Simulation summary

compound, case, method, remark, log10 of the uptake rate on Ru(0001) over that on HfO2 (150 °C)
clean Ru(0001) surface versus an a-HfO2 surface with 6.7 OH groups per nm², "initial uptake of (cyclopentadienyl)tris(dimethylamido)hafnium after the inhibitor butylamine (100 Pa; a layer with a one-molecule gap in each cell wherever it stays), precursor partial pressure 10 Pa", transition-state theory on r2SCAN+rVV10 (no better than guessing on published processes), "this method missed its lab check on sticking probabilities; first steps on ideal surfaces, not a film's selectivity; one patch of a glass that a learned potential made; this approach missed its lab check on selectivity; uptake on Ru(0001) may be too high", 0.0